| crystal | case | theory | remark | log10 of the rate constant of the reaction from the adsorbed state in s⁻¹ (250 °C) |
|---|---|---|---|---|
| amorphous SiO₂ with 4.1 OH per 100 Å² of surface | reaction O-[C3H9Si]* + Ir(acac)3 → O-Ir(acac)2* + [C3H9Si]acac (Ir(acac)3 = tris(acetylacetonato)iridium) at a full inhibitor layer of (dimethylamino)trimethylsilane (bound by SiMe3(NMe2) + H* → SiC3H9* + C2H7N; 2.8 per nm²), 1.45 nm² slab cell, gas phase at 10 Pa | transition-state theory on ωB97M-V//r²SCAN+rVV10 | not checked against measurements; crowded by its periodic images; from a constrained structure, not a true saddle; one patch of a glass that a learned potential made; the slab has a lower form; with estimated vibrations | -34.7 |